Simulation summary

r2SCAN meta-GGA predicts that tetragonal SnPd3Sr2As4 in P-4m2 has an unscreened intraband plasma energy of 3.31 eV, a lowest of the three principal unscreened plasma energies of 1.70 eV, an energy of the lowest plasmon mode of 13.20 eV, a solar absorptivity of the opaque material of 46 %, a visible light transmission (VLT) through a 10 nm film of 38 % and an energy width ΔE of the hyperbolic window of 0.00 eV.
r2SCAN meta-GGA predicts that tetragonal InCo4 in I4/m has an unscreened intraband plasma energy of 6.54 eV, a lowest of the three principal unscreened plasma energies of 6.45 eV, an energy of the lowest plasmon mode of 13.52 eV, a Q_LSP (−ε′/ε″) at 633 nm of 0.39, a solar absorptivity of the opaque material of 33 % and a visible light transmission (VLT) through a 10 nm film of 27 %.
r2SCAN meta-GGA gives tetragonal CuNi3La2Si4 in P-4m2 an unscreened intraband plasma energy of 4.57 eV, a lowest of the three principal unscreened plasma energies of 3.49 eV, an energy of the lowest plasmon mode of 15.32 eV, a Q_LSP (−ε′/ε″) at 633 nm of 0.03, a solar absorptivity of the opaque material of 45 % and a visible light transmission (VLT) through a 10 nm film of 36 %.
r2SCAN meta-GGA predicts that hexagonal AlAuHf4N2 in P-6m2 has an unscreened intraband plasma energy of 3.60 eV, a lowest of the three principal unscreened plasma energies of 1.95 eV, an energy of the lowest plasmon mode of 15.34 eV, a Q_LSP (−ε′/ε″) at 633 nm of 0.09, a solar absorptivity of the opaque material of 44 % and a visible light transmission (VLT) through a 10 nm film of 26 %.
r²SCAN+rVV10 predicts that tetragonal Bi4Zn2CaSr in I4mm has an unscreened intraband plasma energy of 4.20 eV, a lowest of the three principal unscreened plasma energies of 0.87 eV, an energy of the lowest plasmon mode of 12.26 eV, a solar absorptivity of the opaque material of 47 %, a visible light transmission (VLT) through a 10 nm film of 26 % and an energy width ΔE of the hyperbolic window of 1.07 eV.
r²SCAN+rVV10 predicts that monoclinic Ag3CeBr2Cl6 in C2/m has an unscreened intraband plasma energy of 1.28 eV, a lowest of the three principal unscreened plasma energies of 1.05 eV, an energy of the lowest plasmon mode of 15.51 eV, a solar absorptivity of the opaque material of 84 %, a visible light transmission (VLT) through a 10 nm film of 83 % and an energy width ΔE of the hyperbolic window of 0.08 eV.
r2SCAN meta-GGA gives monoclinic Ga2RhSc2 in C2/m an unscreened intraband plasma energy of 3.78 eV, a lowest of the three principal unscreened plasma energies of 1.79 eV, an energy of the lowest plasmon mode of 14.52 eV, a Q_LSP (−ε′/ε″) at 633 nm of 0.25, a solar absorptivity of the opaque material of 42 % and a visible light transmission (VLT) through a 10 nm film of 31 %.
r²SCAN+rVV10 gives tetragonal Tl4As in P4/nbm an unscreened intraband plasma energy of 3.70 eV, a lowest of the three principal unscreened plasma energies of 3.01 eV, an energy of the lowest plasmon mode of 10.61 eV, a Q_LSP (−ε′/ε″) at 633 nm of 0.14, a solar absorptivity of the opaque material of 38 % and a visible light transmission (VLT) through a 10 nm film of 18 %.
r2SCAN meta-GGA predicts that tetragonal Sn3ZnPd4Ba2 in P-4m2 has an unscreened intraband plasma energy of 4.11 eV, a lowest of the three principal unscreened plasma energies of 3.16 eV, an energy of the lowest plasmon mode of 11.16 eV, a Q_LSP (−ε′/ε″) at 633 nm of 0.61, a solar absorptivity of the opaque material of 37 % and a visible light transmission (VLT) through a 10 nm film of 43 %.
r2SCAN meta-GGA gives monoclinic Al8Mg3 in C2/m an unscreened intraband plasma energy of 9.11 eV, a lowest of the three principal unscreened plasma energies of 8.83 eV, an energy of the lowest plasmon mode of 14.57 eV, a Q_LSP (−ε′/ε″) at 633 nm of 1.3, a solar absorptivity of the opaque material of 13 % and a visible light transmission (VLT) through a 10 nm film of 9 %.
r2SCAN meta-GGA gives tetragonal Ta3Sr4O10 in I4/mmm an unscreened intraband plasma energy of 3.78 eV, a lowest of the three principal unscreened plasma energies of 1.77 eV, an energy of the lowest plasmon mode of 2.26 eV, a transparency window width above the plasmon energy of 0.08 eV, a Q_LSP (−ε′/ε″) at 633 nm of 1.5 and a solar absorptivity of the opaque material of 42 %.
r2SCAN meta-GGA gives La8CO4N3 in R-3m an unscreened intraband plasma energy of 4.56 eV, an energy of the lowest plasmon mode of 12.02 eV, a solar absorptivity of the opaque material of 57 %, a visible light transmission (VLT) through a 10 nm film of 82 %, an energy width ΔE of the hyperbolic window of 0.00 eV and a mean imaginary part of the interband dielectric function from 800 to 2500 nm of 0.67.
r2SCAN meta-GGA gives orthorhombic RhRuNiCr in Pmmm an unscreened intraband plasma energy of 4.98 eV, a lowest of the three principal unscreened plasma energies of 4.65 eV, an energy of the lowest plasmon mode of 9.31 eV, a Q_LSP (−ε′/ε″) at 633 nm of 0.04, a solar absorptivity of the opaque material of 32 % and a visible light transmission (VLT) through a 10 nm film of 8 %.
r2SCAN meta-GGA predicts that monoclinic RhLaSi2 in P2_1/m has an unscreened intraband plasma energy of 2.76 eV, a lowest of the three principal unscreened plasma energies of 2.38 eV, an energy of the lowest plasmon mode of 15.50 eV, a solar absorptivity of the opaque material of 49 %, a visible light transmission (VLT) through a 10 nm film of 28 % and an energy width ΔE of the hyperbolic window of 0.00 eV.
r2SCAN meta-GGA predicts that ScAu5Zn6 in Immm has an unscreened intraband plasma energy of 4.71 eV, a lowest of the three principal unscreened plasma energies of 4.19 eV, an energy of the lowest plasmon mode of 11.67 eV, a Q_LSP (−ε′/ε″) at 633 nm of 0.48, a solar absorptivity of the opaque material of 29 % and a visible light transmission (VLT) through a 10 nm film of 15 %.
r2SCAN meta-GGA gives PdPt2Cu2 in Cmmm an unscreened intraband plasma energy of 6.46 eV, a lowest of the three principal unscreened plasma energies of 4.86 eV, a Q_LSP (−ε′/ε″) at 633 nm of 0.81, a solar absorptivity of the opaque material of 27 %, a visible light transmission (VLT) through a 10 nm film of 24 % and an energy width ΔE of the hyperbolic window of 0.00 eV.
r2SCAN meta-GGA predicts that tetragonal AlPd6Se2 in I4mm has an unscreened intraband plasma energy of 2.89 eV, a lowest of the three principal unscreened plasma energies of 2.07 eV, an energy of the lowest plasmon mode of 14.87 eV, a Q_LSP (−ε′/ε″) at 633 nm of 0.40, a solar absorptivity of the opaque material of 37 % and a visible light transmission (VLT) through a 10 nm film of 23 %.
r2SCAN meta-GGA predicts that HfCu3Si2 in C2/m has an unscreened intraband plasma energy of 4.09 eV, a lowest of the three principal unscreened plasma energies of 3.80 eV, an energy of the lowest plasmon mode of 18.01 eV, a solar absorptivity of the opaque material of 45 %, a visible light transmission (VLT) through a 10 nm film of 23 % and an energy width ΔE of the hyperbolic window of 0.00 eV.
r2SCAN meta-GGA gives monoclinic SnZnIrCa in C2/m an unscreened intraband plasma energy of 4.42 eV, a lowest of the three principal unscreened plasma energies of 2.72 eV, an energy of the lowest plasmon mode of 13.43 eV, a Q_LSP (−ε′/ε″) at 633 nm of 0.47, a solar absorptivity of the opaque material of 42 % and a visible light transmission (VLT) through a 10 nm film of 38 %.
r2SCAN meta-GGA predicts that orthorhombic ZnPt3Mg2 in Cmmm has an unscreened intraband plasma energy of 6.87 eV, a lowest of the three principal unscreened plasma energies of 6.24 eV, an energy of the lowest plasmon mode of 16.56 eV, a Q_LSP (−ε′/ε″) at 633 nm of 0.51, a solar absorptivity of the opaque material of 33 % and a visible light transmission (VLT) through a 10 nm film of 29 %.
r2SCAN meta-GGA predicts that monoclinic Ag3Pd4Mg2 in C2/m has an unscreened intraband plasma energy of 5.89 eV, a lowest of the three principal unscreened plasma energies of 5.20 eV, a Q_LSP (−ε′/ε″) at 633 nm of 0.55, a solar absorptivity of the opaque material of 33 %, a visible light transmission (VLT) through a 10 nm film of 33 % and an energy width ΔE of the hyperbolic window of 0.00 eV.
r2SCAN meta-GGA gives rhombohedral NiCo3Ti4 in R-3m an unscreened intraband plasma energy of 3.35 eV, an energy of the lowest plasmon mode of 8.55 eV, a solar absorptivity of the opaque material of 47 %, a visible light transmission (VLT) through a 10 nm film of 26 %, an energy width ΔE of the hyperbolic window of 0.00 eV and a mean imaginary part of the interband dielectric function from 800 to 2500 nm of 29.
r2SCAN meta-GGA gives rhombohedral Ni3Sc2Ge in R-3m an unscreened intraband plasma energy of 4.39 eV, a lowest of the three principal unscreened plasma energies of 3.60 eV, an energy of the lowest plasmon mode of 15.66 eV, a Q_LSP (−ε′/ε″) at 633 nm of 0.22, a solar absorptivity of the opaque material of 39 % and a visible light transmission (VLT) through a 10 nm film of 30 %.
r2SCAN meta-GGA predicts that rhombohedral Ir2NiY4 in R-3m has an unscreened intraband plasma energy of 4.14 eV, a lowest of the three principal unscreened plasma energies of 3.95 eV, an energy of the lowest plasmon mode of 10.81 eV, a Q_LSP (−ε′/ε″) at 633 nm of 0.18, a solar absorptivity of the opaque material of 46 % and a visible light transmission (VLT) through a 10 nm film of 35 %.
r2SCAN meta-GGA gives Ca3PdIn3Si2 in P-62m an unscreened intraband plasma energy of 3.25 eV, a lowest of the three principal unscreened plasma energies of 3.18 eV, an energy of the lowest plasmon mode of 12.83 eV, a solar absorptivity of the opaque material of 45 %, a visible light transmission (VLT) through a 10 nm film of 19 % and an energy width ΔE of the hyperbolic window of 0.00 eV.
r2SCAN meta-GGA gives cubic Pd3Ba4 in I-43d an unscreened intraband plasma energy of 1.98 eV, an energy of the lowest plasmon mode of 7.22 eV, a solar absorptivity of the opaque material of 54 %, a visible light transmission (VLT) through a 10 nm film of 41 % and a mean imaginary part of the interband dielectric function from 800 to 2500 nm of 17.
r2SCAN meta-GGA gives orthorhombic IrScB4 in Pbam an unscreened intraband plasma energy of 3.41 eV, a lowest of the three principal unscreened plasma energies of 2.92 eV, an energy of the lowest plasmon mode of 23.02 eV, a solar absorptivity of the opaque material of 52 %, a visible light transmission (VLT) through a 10 nm film of 32 % and an energy width ΔE of the hyperbolic window of 0.00 eV.
r2SCAN meta-GGA predicts that tetragonal GaHf4Ge in I422 has an unscreened intraband plasma energy of 3.61 eV, a lowest of the three principal unscreened plasma energies of 3.04 eV, a solar absorptivity of the opaque material of 48 %, a visible light transmission (VLT) through a 10 nm film of 32 % and a mean imaginary part of the interband dielectric function from 800 to 2500 nm of 25.
r2SCAN meta-GGA gives tetragonal Ga9In2Mg in P4/mmm an unscreened intraband plasma energy of 8.50 eV, a lowest of the three principal unscreened plasma energies of 7.26 eV, an energy of the lowest plasmon mode of 12.97 eV, a Q_LSP (−ε′/ε″) at 633 nm of 1.8, a solar absorptivity of the opaque material of 12 % and a visible light transmission (VLT) through a 10 nm film of 10 %.
r2SCAN meta-GGA gives tetragonal Sn4AlZn3Sr2 in P-4m2 an unscreened intraband plasma energy of 4.75 eV, a lowest of the three principal unscreened plasma energies of 0.83 eV, an energy of the lowest plasmon mode of 12.37 eV, a solar absorptivity of the opaque material of 40 %, a visible light transmission (VLT) through a 10 nm film of 17 % and an energy width ΔE of the hyperbolic window of 0.76 eV.
r2SCAN meta-GGA gives Sr3In4Sn4 in Immm an unscreened intraband plasma energy of 3.91 eV, a lowest of the three principal unscreened plasma energies of 2.79 eV, an energy of the lowest plasmon mode of 11.24 eV, a Q_LSP (−ε′/ε″) at 633 nm of 0.23, a solar absorptivity of the opaque material of 37 % and a visible light transmission (VLT) through a 10 nm film of 21 %.
r2SCAN meta-GGA gives tetragonal Cu3PdLa2P4 in P-4m2 an unscreened intraband plasma energy of 3.94 eV, a lowest of the three principal unscreened plasma energies of 2.05 eV, an energy of the lowest plasmon mode of 15.63 eV, a solar absorptivity of the opaque material of 49 %, a visible light transmission (VLT) through a 10 nm film of 24 % and an energy width ΔE of the hyperbolic window of 0.00 eV.